First-principles data

As measured, Cu2ZnSiS4 (wurtz-stannite, Pmn21) has a band gap of 2.97 eV (300 K, indirect). According to HSE06, kesterite-type copper zinc silicon sulfide has a computed electronic band gap of 3.0 eV. According to HSE06, tetragonal MgPb4SSe4 (I4/m) has a computed electronic band gap of 1.3 eV. According to MACE-MPA-0 (machine-learned potential), tetragonal La2Rh4FeBi3 (P-4m2) (remark: not the ground state) has a K_0 of 97 GPa. At the DD-RSH-CAM level, Pb2SnO4 (I4/mmm) (on the lattice of Ba2SnO4) shows a computed electronic band gap of 3.5 eV. At the MACE-MPA-0 (machine-learned potential) level, MgAsP (C222) (+0.75% shear strain between [001] and [010]) shows a strain energy of 0.078 meV atom⁻¹ and a shear stress of 0.145 GPa. According to r2SCAN+rVV10, tetragonal Cu5Pd (P4/mmm) has a volume per atom of 12 Å³ per atom. At the r²SCAN level, Pb5Se5S (C2/m) shows a volume per atom of 30 Å³ per atom. At the PBEsol level, Fe6PtPdAg2 (P4mm) (on the lattice of Fe6PtPdNi2) shows a net spin moment of 1.6 μB per atom.